DFT results

At the MACE-MPA-0 (machine-learned potential) level, Ti<sub>3</sub>Ir<sub>2</sub>NiAl<sub>3</sub> (P-62m, hexagonal) shows an elastic constant C44 of 82.78 GPa, a Poisson's ratio (Hill average) of 0.296, a longitudinal speed of sound in a polycrystal of 5.367 km/s, a transverse speed of sound in a polycrystal of 2.889 km/s and an elastic Debye temperature of 390.8 K.
At the PET-OMAD-S (machine-learned potential) level, AuIn<sub>2</sub>AsTe<sub>2</sub> (I-4m2, tetragonal) shows an elastic constant C44 of 24.16 GPa, a Poisson's ratio (Hill average) of 0.353, a longitudinal speed of sound in a polycrystal of 3.282 km/s, a transverse speed of sound in a polycrystal of 1.563 km/s and an elastic Debye temperature of 166.2 K.